Calculations on the (0001) surface of KYS2 (R-3m) with r²SCAN+rVV10 yield a γ_surf of 0.7 J/m2.
Calculations on the (001) surface of Ca5LaCoGe5 (#11) with DFT-r2SCAN yield a γ_surf of 0.5 J/m2.
Calculations on the (0001) surface of Sb4Te (#164) with r²SCAN+D4 yield a γ_surf of 0.1 J/m2.
Calculations on the (10-11) surface of Ca2Y3Ge3 (#193) with DFT-r2SCAN yield a γ_surf of 1.1 J/m2.
With DFT-r2SCAN, we obtain for the (01-13) surface of YCdGaGe (P-3m1) a γ_surf of 0.8 J/m2.
Calculations on the (100) surface of cubic antiperovskite Ni3CuN (NM calculation) with DFT-r2SCAN yield a γ_surf of 1.7 J/m2.
Calculations on the (001) surface of TiVSe4 (#10) with r²SCAN+rVV10 yield a γ_surf of 0.2 J/m2.
With DFT-r2SCAN, we obtain for the (11-21) surface of BaPd5 (#191) a γ_surf of 1.2 J/m2.
With DFT-r2SCAN, we obtain for the (110) surface of PaCo2Ga (#225) (remark: perhaps lowered by a distortion) a γ_surf of 1.4 J/m2.
With r²SCAN+rVV10, we obtain for the (12-31) surface of Bi3OTe3 (#176) a γ_surf of 0.4 J/m2.
With DFT-r2SCAN, we obtain for the (110) surface of LiPt2Zn (#225) a γ_surf of 1.5 J/m2.
With DFT-r2SCAN, we obtain for the (001) surface of MgV6Cu7 (#12) a γ_surf of 1.4 J/m2.
Calculations on the (100) surface of CuBe3 (#115) with DFT-r2SCAN yield a γ_surf of 2.4 J/m2.
Calculations on the (01-12) surface of NbNi (#166) with DFT-r2SCAN yield a γ_surf of 2.6 J/m2.
Calculations on the (130) surface of NaY2CuSe4 (#63) with DFT-r2SCAN yield a γ_surf of 0.5 J/m2.
With r²SCAN+rVV10, we obtain for the (001) surface of LiIr4Al3 (#139) a γ_surf of 2.7 J/m2.
With r²SCAN+rVV10, we obtain for the (21-34) surface of Y3IrO6 (#148) a γ_surf of 1.6 J/m2.
Calculations on the (110) surface of K2MoTe2 (#64) with DFT-r2SCAN (remark: perhaps lowered by a distortion) yield a γ_surf of 0.2 J/m2.
With DFT-r2SCAN, we obtain for the (101) surface of Cs2CuPdI5 (P4/mmm) a γ_surf of 0.1 J/m2.
With DFT-r2SCAN, we obtain for the (101) surface of Nb2VTe4 (#12) a γ_surf of 0.2 J/m2.
With DFT-r2SCAN, we obtain for the (120) surface of La2BeB7 (#26) a γ_surf of 1.8 J/m2.
Calculations on the (112) surface of Nb2Re (#139) with DFT-r2SCAN yield a γ_surf of 3.0 J/m2.
Calculations on the (120) surface of Ta3Be2Si (Pnma) with DFT-r2SCAN yield a γ_surf of 3.0 J/m2.
Calculations on the (11-20) surface of NaAlSnP2 (R3m) with r²SCAN+rVV10 yield a γ_surf of 0.9 J/m2.